Computed values

| Compound | Symmetry | System | Method | Result | experiment |
|---|---|---|---|---|---|
| Mg1 Mn1 Pt1 Rh1 | F-43m | - | HSEsol | theoretical bandgap 0.0 eV | - |
| B2 Co2 La1 O3 Y2 | I4/mmm | - | rMS-RPBEl | mean density of states in a window of roughly ±0.2 eV centred on EF 0.291 states/eV per atom | - |
| Cd1 Pb1 Rb2 Te4 | I-42m | - | GGA-PBEsol | volume 35 Å3/atom | - |
| SC16 gallium arsenide | - | +0.8% biaxial strain in the (001) plane | GGA-PBEsol | total energy per atom referenced to zero strain 1.046 meV per atom; mean in-plane normal stress in the tension-positive convention 1.046 GPa | - |
| Ag2 As4 Ca3 Sn2 | P-3m1 | -0.5% biaxial strain in the (0001) plane | r²SCAN+rVV10 | strain perpendicular to the (0001) plane 0.322 % | - |
| Ru6Sn5P | Immm | - | GGA-PBEsol | E_f -0.1 eV/atom | - |
| ScPt2Zn2 | P4/mmm | on the lattice of LaPt2Zn2 | GGA-PBEsol | mean density of states in a window of roughly ±0.2 eV centred on EF 0.523 states/eV per atom; GH 13.97 GPa; modulus of elasticity (Hill average) 39.57 GPa; elastic stiffness coefficient c11 116.7 GPa; elastic stiffness coefficient c12 25.89 GPa; elastic stiffness coefficient c13 67.73 GPa | - |
| As2 S3 Sb4 Te1 | Cm | -1.6% uniaxial strain along [010] | r²SCAN+D3(BJ) | volume 26 Å3/atom | - |
| As1 Mg2 P7 | P1 | -2% uniaxial strain along [001] | HSE06 hybrid DFT | lattice parameter a 5.157 Å; unit-cell parameter b 5.219 Å; c-axis lattice parameter 7.436 Å; density 2.856 g cm⁻³; average distance from each atom to its closest neighbor 2.268 Å; minimum first-shell distance around Mg 2.586 Å | - |
| As2 Ga1 In3 N2 | Cm | - | vdW-DF-cx | theoretical bandgap 0.0 eV | - |
| C1 Ge2 Sn3 | P-4m2 | -0.75% uniaxial strain along [001] | PET-OMAD-S (machine-learned potential) | volume 24 Å3/atom | - |
| α-oxygen (O) | - | at 4.5 GPa | DFT-LDA | electron band mass 1.67 mₑ | - |
| SrLuAgSSe2 | Cmcm | - | SevenNet-0 (machine-learned potential) | bulk modulus B0 52 GPa | - |
| Mg3CuN | Pm-3m | - | GGA-PBEsol | bulk modulus B0 82 GPa | - |
| scandium oxide | Pbca | - | evGW0@r²SCAN | theoretical bandgap 6.5 eV | Sc2O3 (Ia-3): band gap 6.0 eV (approximate) |
| Sc6As4TeS | C2/m | - | r2SCAN meta-GGA | lattice parameter a 6.735 Å; unit-cell parameter b 11.69 Å; c-axis lattice parameter 6.727 Å; density 4.843 g cm⁻³; average distance from each atom to its closest neighbor 2.675 Å; cell angle beta (conventional cell) 109.3 degrees | - |
| CsPbSb | P63mc | - | r2SCAN meta-GGA | elastic stiffness coefficient c13 12.38 GPa; elastic stiffness coefficient c33 31.29 GPa; elastic stiffness coefficient c44 12.65 GPa; Poisson's ratio (Voigt–Reuss–Hill average) 0.269; polycrystalline longitudinal sound velocity 2.407 km s⁻¹; vt (polycrystal) 1.353 km s⁻¹ | - |
| Re1 S4 Sn1 | P3m1 | - | optB88-vdW | mean density of states in a window of roughly ±0.2 eV centred on EF 0.338 states/eV per atom | - |
| Sc2 Si1 Te5 Y3 | C2/m | +1.6% biaxial strain in the (010) plane, other dimensions held | HSEsol+SOC | mean density of states in a window of roughly ±0.4 eV centred on EF 0.271 states/eV per atom | - |
| Br2 H2 Hf2 O1 Te1 | Pm | - | rev-vdW-DF2 | volume 19 Å3/atom | - |
| Co4 La1 Nb1 | F-43m | - | HSE06 hybrid DFT | theoretical bandgap 0.0 eV | - |
| Al2 Au2 Ba1 | P4/nmm | at 2 GPa | r2SCAN meta-GGA | lattice parameter a 4.583 Å; c-axis lattice parameter 10.52 Å; density 8.798 g cm⁻³; average distance from each atom to its closest neighbor 2.802 Å; minimum first-shell distance around Au 2.621 Å; maximum first-shell Au–neighbour separation r_max 2.666 Å | - |
| KPtH3 | P63/mmc | on the lattice of KPdH3 | PET-OMat-S (machine-learned potential) | GH 13.54 GPa; modulus of elasticity (Hill average) 35.46 GPa; elastic stiffness coefficient c11 31.70 GPa; elastic stiffness coefficient c12 12.94 GPa; elastic stiffness coefficient c13 8.52 GPa; elastic stiffness coefficient c33 242.2 GPa | - |
| Li1 Mg1 Si2 Sr1 | P42/mmc | - | HSE06 hybrid DFT | mean density of states in a window of roughly ±0.2 eV centred on EF 0.175 states/eV per atom | - |